First-principles data

r²SCAN+rVV10 run on vacuum-separated ZrO2 (100) slab containing 6 cation planes and constructed from the antipolar orthorhombic structure (space group Pbca), indexed on a 10.1 × 5.3 × 5.1 Å cell, in-plane lattice relaxed, with areas as cut, bare (remark: not checked against measurements) finished: layer-averaged bond length for cation layer 1 (layer 1 outermost, both faces averaged) = 2.088 Å, layer-averaged bond length for cation layer 2 (layer 1 outermost, both faces averaged) = 2.149 Å, layer-averaged bond length for cation layer 3 (layer 1 outermost, both faces averaged) = 2.155 Å
r²SCAN+rVV10 run on m-HfO2 (-101) slab in vacuum (P21/c, 8 cation layers), with 1 H2O taken up on each face per 35 Å² cell (remark: not checked against measurements) finished: layer-averaged bond length for cation layer 1 (layer 1 outermost, both faces averaged) = 2.084 Å, layer-averaged bond length for cation layer 2 (layer 1 outermost, both faces averaged) = 2.125 Å, layer-averaged bond length for cation layer 3 (layer 1 outermost, both faces averaged) = 2.126 Å, layer-averaged bond length for cation layer 4 (layer 1 outermost, both faces averaged) = 2.125 Å